[r2SCAN] Zr3Ti5Si8 [Pm]: volume = 16 Å³/atom
[optB86b-vdW] Fe4GaAl5 [No. 123], spins ferromagnetic: density of states within about 0.4 eV of the Fermi level = 0.813 states/eV per atom, spin polarisation near the Fermi level = -35.31 %, largest spin moment on one atom = 0.717 μB
[PBEsol] CaYPd4Si2P2 [P4mm], +3% uniaxial strain along [110], other dimensions held: reflectance at 589 nm = 47.62 %, refractive index at 589 nm = 2.670, extinction coefficient at 589 nm = 2.631, refractive index at 193 nm = 1.833, extinction coefficient at 193 nm = 1.766
[HSE06] Pb2HgS2Cl2 [No. 12], +1% biaxial strain in the (001) plane: calculated band gap = 3.0 eV
[PBEsol] Sr4Zn8SnGeSi6 [No. 121], at 2.5 GPa: density of states within about 0.4 eV of the Fermi level = 0.176 states/eV per atom
[TASK] Ti3Ta2AlC2 [P3m1], on the lattice of Zr3Ta2AlC2: density of states within about 0.2 eV of the Fermi level = 0.412 states/eV per atom, spin polarisation near the Fermi level = 29.42 %, largest spin moment on one atom = 1.243 μB
[r2SCAN] SnNi3S4 [No. 215]: Poisson's ratio (Hill average) = 0.302, longitudinal speed of sound in a polycrystal = 4.145 km/s, transverse speed of sound in a polycrystal = 2.208 km/s, elastic Debye temperature = 283.8 K
[PET-OMAD-S (machine-learned potential)] Au2In2Te3S [C2]: formation energy = -0.2 eV/atom